Calculated properties

crystal  symmetry  system  method  remark  result
(101) surface of α-cristobalite SiO2 with 4.9 Q³ silanols/nm²  -  band of the O-H stretch of weakly hydrogen-bonded OH bonded to Si (one mode per cell) at the reacting site before the step O-H* + GaMe3 → O-GaMe2* + CH4, 1.6 nm² cell  r²SCAN+rVV10  not checked against measurements  out-of-plane IR intensity per cell 18 km/mol
Au interstitial in a-Ru37Ta37N26  -  relaxed from the largest voids, mean over sites  r²SCAN  this method missed its lab check; a learned potential made the glass; single hops understate the barrier to diffusion  single-hop diffusion barrier, easiest hop 1.60 eV; transition-state solution energy for the easiest hop, relative to bulk gold 3.11 eV
bare W(110)  -  surface W atom (bonded to 10 W, and to Al of the adsorbate; level with the adsorbate-free surface's top heavy atom; one of 3 alike) beside reacted AlEt3 (split into C2H5Al (on W) and 2 × C2H5 (on W)), coverage 0.88 per nm²  r²SCAN on r²SCAN+rVV10 geometries  other products may be lower  ground-state Bader charge of W -0.39 e; Q_Bader of W (final state, incl. core-hole charge) -1.00 e; initial-state ΔBE(W 4f7/2) range across like atoms (max − min) 0.26 eV
amorphous Si3N4 surface with 4.3 NH2 nm⁻² and 4.3 NH nm⁻²  -  reaction [C4H8O]* + Ru(tmm)(CO)3 → [C4H8O]Ru(tmm)(CO)2* + CO (Ru(tmm)(CO)3 = tricarbonyl(trimethylenemethane)ruthenium) at a full inhibitor layer of butanal (bound by butanal → C4H8O*; 0.9 per nm²), 1.16 nm² cell, gas at 10 Pa  transition-state theory on ωB97M-V//r²SCAN+rVV10  not checked against measurements; a spectator ligand has slipped on or left its metal; its edge-sharing tetrahedra may be unusually reactive; one patch of a glass that a learned potential made; the slab has a lower form; with estimated vibrations  decadic logarithm of the rate coefficient in s⁻¹ for reaction out of the adsorbed state at 250 °C -14.6
the reaction Ir(acac)3(g) + 9 (CH3)2NNH2(g) → Ir(s) + 9 CH3NCH2(g) + 9 HCN(g) + 6 CO(g) + 39/2 H2(g)  -  acac: acetylacetonate  RPBE//rev-vdW-DF2  this method missed its lab check, putting depositions too far uphill  E_elec(products) − E_elec(reactants) 19.56 eV; ΔrG at 200 °C, pi = 1 bar for every gas -9.51 eV; ΔrG at 300 °C, pi = 1 bar for every gas -14.36 eV; ΔrG at 400 °C, pi = 1 bar for every gas -19.25 eV
a shorted capacitor of tetragonal (P4mm) PbZr0.5Ti0.5O3 (001) between MoO2-ended SrMoO3(001) electrodes  -  17 cation planes thick, ending in PbO, ordered alloy, cubic perovskite SrMoO3 strained to fit the film, abrupt single-domain model, at the interface that the polarization points away from  r²SCAN+rVV10  not checked against measurements  interfacial separation (outermost film cations to first electrode plane) 2.38 Å; out-of-plane buckling of the electrode's atomic layer adjacent to the film 0.13 Å; Bader charge per unit area of the electrode half nearer the interface 0.79 e/nm²; average Bader charge of the film's outermost O atoms -1.14 e; greatest out-of-plane protrusion of the film's O atoms past its interfacial cation layer 0.42 Å
clean (0001) surface of ruthenium  -  band of the rock of CH3 bonded to three Ru (mixed with the antisymmetric C-H stretch of CH3 bonded to three Ru; the higher in wavenumber of 2 such; one mode per cell) at the reacting site before the step Me* + H* → CH4 (earlier: CH4 dissociates at a bond to H), 1.0 nm² cell  r²SCAN+rVV10  such values missed their lab check in r2SCAN+rVV10  harm. freq. 534 cm^-1; harmonic wavenumber ν̃ of the deuterated analogue (D instead of H) 405 cm^-1
amorphous HfO2 with 6.7 OH per nm²  -  tricarbonyl(trimethylenemethane)ruthenium adsorbed on a full inhibitor layer of trimethoxy(propyl)silane (bound by Si(nPr)(OMe)3 + H* → SiC5H13O2* + CH4O; 2.5 per nm²), 1.19 nm² cell  transition-state theory on optB88-vdW//r²SCAN+rVV10  not checked against measurements; one patch of a glass that a learned potential made; with estimated vibrations  lg(k_des/s⁻¹), molecular desorption, T = 150 °C 10.9; lg(k_des/s⁻¹), molecular desorption, T = 250 °C 12.2; lg(k_des/s⁻¹), molecular desorption, T = 350 °C 13.0
gas-phase negative ion formation via e⁻ + GeOBr → GeO⁻ + Br  -  -  r²SCAN-D4//ωB97X-D3(BJ)  not checked against measurements  thermochemical onset at 0 K 0.83 eV
aluminium nitride  -  nitrogen antisite on the aluminum site (NAl), net spin 1 μB at charge -3 and 0 μB at charge -4, in a metastable form at charge -3  r²SCAN  an unsure charge correction; such energies were too low in their lab check  E_opt (vertical), electron photoionization to the conduction band from charge -4 1.79 eV; Eem for hole capture at q = -4 (vertical, if radiative) 3.11 eV
rupture of the Si–O bond of Si(OSiH3)2(OH)-OSiH3 (a molecular model of SiO2) on attack by acetic acid in water  -  3 further explicit waters, etchant at 1 mol/L, associative path  PBE0-D3(BJ)/SMD//B3LYP-D4  this method missed its lab check  Gibbs energy change ΔG for forming the prereaction complex from the separated reactants at 25 °C 13.5 kJ/mol; Gibbs energy change from the separated reactants to the first intermediate (adduct) at 25 °C 75.9 kJ/mol; ΔG of the second intermediate vs. separated reactants (adduct, 25 °C) 73.7 kJ/mol; G_rel of the 3rd TS (Si-O bond-breaking step, T = 25 °C, zero at isolated reactants) 81.4 kJ/mol; free energy of the product complex with respect to the isolated reactants at 25 °C 53.9 kJ/mol
rhombohedral yttrium oxide fluoride  R-3m  nitrogen atom occupying a fluorine lattice site (NF)  DD-RSH-CAM  the host's gap may be too wide  (+3/+2) triple donor level above the valence band 2.91 eV; (+3/+2) triple donor level below the conduction band 5.61 eV; (+2/+1) double donor level above the valence band 3.48 eV; (+2/+1) double donor level below the conduction band 5.04 eV; (+1/−1) transition level above the valence band 4.22 eV; (+1/−1) transition level below the conduction band 4.30 eV